Computed values

HgCl in I4/mmm, tetragonal | DFT-r2SCAN | a: 4.533 Å | cell parameter along the c axis: 11.009 Å [observed: a = 4.479, c = 10.905 Å (calomel)]